Computed values

Formula, Case, Theory, Remark, Result
α-cristobalite SiO2(101) with 4.9 F per nm², "etch step (*O)2SiF2 + CF2(g) → (*O)SiF2-CF2-*O (CF2 inserting into the Si-O back bond; once the site has reacted with 1 HF), 1.63 nm² cell", HSE06-D3(BJ)//r²SCAN+rVV10, r2SCAN+rVV10 missed its lab check on barriers, "ΔE‡ relative to the adsorbed reactants 0.54 eV; transition-state energy relative to the separated reactants 0.35 eV; backward activation energy Ea,b 1.13 eV; overall activation energy (maximum energy increase from any state to any subsequent state) 0.54 eV"
Si(111) with one H bonded to every outermost Si atom, "etch step (*Si)3SiH + CF2(g) → (*Si)2SiH-CF2-*Si (CF2 inserting into the Si-Si back bond), 1.15 nm² cell", r²SCAN+rVV10, this method missed its lab check on barriers, intrinsic barrier from the adsorbed state 0.44 eV; transition-state energy relative to the separated reactants 0.32 eV; activation barrier in the reverse direction 1.56 eV; overall energy barrier (largest energy rise from any state to any later state) 0.44 eV
Si(001)-(2×1)-H surface, "reaction Si3H8(g) + H* → Si2H5* + SiH4(g) (exchange with a surface group; the molecule's Si atom gives one of its own H atoms to the leaving group, and takes the surface's) at a surface Ge atom next to Ge, 2.36 nm² cell", RPBE//r²SCAN+rVV10, not checked against measurements, "forward reaction barrier from the adsorbed state 1.55 eV; transition-state energy relative to the separated reactants 2.01 eV; Eb,rev referenced to the adsorbed products 1.87 eV; overall energy barrier including desorption (largest rise from any state to a later one) 2.01 eV"